Within DFT (LDA), CaB2S4 (Cccm) is found to have an atomic volume of 17 Å3/atom.
wurtz-stannite Ag₂CdSiS₄ (-2.4% biaxial strain in the (010) plane) was studied in DFT (r2SCAN), where its lowest optical phonon frequency at Γ (imaginary shown as negative) equals 28.10 1/cm, its ⟨ε∞⟩ equals 5.823 and its polarization-averaged long-wavelength refractive index equals 2.413.
tetragonal niobium bismuth oxide NbBiO₅ (P4/n, No. 85) was studied in DFT (r2SCAN), where its mass density equals 6.575 g/cc, its mean nearest-neighbour distance equals 1.942 Å, its unit-cell edge length a equals 6.959 Å, its c equals 3.984 Å and its mean distance d_avg of the 4 nearest atoms from the Bi site equals 1.996 Å.
Within DD-RSH-CAM, monoclinic ordered Rb₂Se₀.₅S₂.₅ (Cm, No. 8) is found to have a calculated bandgap of 3.3 eV.
Within DFT (PBEsol), Cu3Ir4Sn2 (P-3m1) (on the lattice of Cu3Ir4Ge2) is found to have a near-Fermi-level density of states (DOS, window half-width ≈ 0.2 eV) of 0.514 states/eV per atom.
Mg2STe (I-42d) (at 2 GPa) was studied in hybrid DFT (HSE06), where its calculated minimum vertical band gap equals 3.544 eV.
Within DFT (PBEsol), monoclinic rubidium tin hydride RbSnH (P2₁/m, No. 11) is found to have a lowest optical phonon frequency at Γ (imaginary shown as negative) of 60.33 1/cm.
monoclinic W-Ti compound W₅Ti₃ (Pm, No. 6) was studied in DFT (r2SCAN), where its electron-phonon coupling parameter equals 0.675 and its average distance an electron travels between collisions at room temperature equals 1.779 nm.